{"formula": "amorphous SiO2 surface with an OH density of 4.1 nm⁻²", "case": "reaction [C2H3O2]* + Ru(EtCp)2 → EtCp* + [C2H3O2]Ru(EtCp) (Ru(EtCp)2 = bis(ethylcyclopentadienyl)ruthenium) at a full inhibitor layer of acetic acid (bound by AcOH + OH* → C2H3O2* + H2O; 3.4 per nm²), supercell area of 1.45 nm²", "xc": "HSE06-D3(BJ)//r2SCAN+rVV10", "remark": "not checked against measurements; from a constrained structure, not a true saddle; one patch of a glass that a learned potential made; the slab has a lower form", "transition-state level, with the zero of energy at the separated reactants [eV]": 2.49, "transition-state energy relative to the adsorbed state [eV]": 3.34}
{"formula": "a-Si3N4 with 4.3 NH2/nm² and 4.3 NH/nm²", "case": "reaction N-H* + HfCp(NMe2)3 → N-Hf(C5H5)(NMe2)2* + HNMe2 (HfCp(NMe2)3 = (cyclopentadienyl)tris(dimethylamido)hafnium) at a full inhibitor layer of butylamine (bound by BuNH2 → C4H11N*; 1.7 per nm²), supercell area of 1.16 nm²", "xc": "HSE06-D3(BJ)//r2SCAN+rVV10", "remark": "not checked against measurements; an unconfirmed saddle; its edge-sharing tetrahedra may be unusually reactive; one patch of a glass that a learned potential made; the slab has a lower form", "transition-state level, with the zero of energy at the separated reactants [eV]": 0.09, "transition-state energy relative to the adsorbed state [eV]": 1.18, "ETS(inhibited) − ETS(uninhibited), each at its best site [eV]": 0.68}
{"formula": "bare Ru(0001)", "case": "reaction Ru(tmm)(CO)3 → Ru(tmm)(CO)2* + CO* (Ru(tmm)(CO)3 = tricarbonyl(trimethylenemethane)ruthenium) at a full inhibitor layer of 1-hexyne (bound by BuCCH → C6H9* + ½ H2; 6.3 per nm²), 1.57 nm² cell", "xc": "r2SCAN+rVV10", "remark": "not checked against measurements; from a constrained structure, not a true saddle", "transition-state level, with the zero of energy at the separated reactants [eV]": 7.63, "transition-state energy relative to the adsorbed state [eV]": 8.01, "ETS(inhibited) − ETS(uninhibited), each at its best site [eV]": 11.57}